Simulation summary

Q: What does r2SCAN+SOC give for a neutral tin-site vacancy in Pd<sub>4</sub>NiCuSn<sub>2</sub> in Pmmm, #47 (32-atom supercell) (remark: doubtful: the average over energy may be far from the value at the Fermi level itself, and can even change the other way)?
A: The electronic density of states near the Fermi level (within about 0.4 eV) is 0.414 states/eV per atom.

Task: estimate the HSE06 result for a neutral lanthanum-site vacancy in LaAu<sub>2</sub>Zn<sub>2</sub> in I4/mmm, #139 (25-atom supercell).
Answer: electronic density of states near the Fermi level (within about 0.4 eV) 0.466 states/eV per atom

Q: What does SOGGA give for a phosphorus atom occupying a ruthenium lattice site in rutile RuO<sub>2</sub> (with 12.5% phosphorus)?
A: The electronic density of states near the Fermi level (within about 0.4 eV) is 0.631 states/eV per atom.

Task: estimate the r2SCAN+rVV10 result for a neutral zinc-site vacancy in Sc<sub>3</sub>Co<sub>2</sub>Zn<sub>3</sub> in P-62m, #189 (24-atom supercell).
Answer: electronic density of states near the Fermi level (within about 0.4 eV) 0.710 states/eV per atom